Simulation summary

Task: estimate the r²SCAN on r²SCAN+rVV10 geometries result for a Cl atom (in Cl3GeH2HfO3; bonded to Hf; accepting an H bond from O; one of 3 alike) of the adsorbed product of the step Ge-O-H* + HfCl4 → Ge-O-HfCl3* + HCl (earlier: GeCl4 binds at O-H and loses Cl as HCl, then H2O replaces the grafted group's Cl with OH, releasing HCl (three times)) on α-cristobalite SiO2(101) with 4.9 single silanols per nm² (coverage 0.61 per nm²) (remark: the product may have lower forms).
Answer: ground-state QTAIM charge of Cl -0.66 e, net Bader charge of the core-ionized chlorine atom, core-hole charge included 0.07 e, change in adsorbate Bader electron population from the ground state to the core-hole state (overestimates electron transfer) 0.11 and spread of initial-state Cl 2p3/2 binding-energy shifts over like sites (maximum minus minimum) 0.12 eV